{"formula": "Mg2CuGeO4", "sg": "Cm", "xc": "DFT (PBE)", "formation enthalpy [eV atom⁻¹]": -1.67}
{"formula": "Cu3Au-type Ag3Au", "xc": "WC", "Voigt-Reuss-Hill Poisson ratio ν_VRH": 0.376, "longitudinal wave velocity of the polycrystalline aggregate [km/s]": 3.740, "v_t (polycrystal) [km/s]": 1.665, "Debye temperature derived from elastic moduli [K]": 217.8}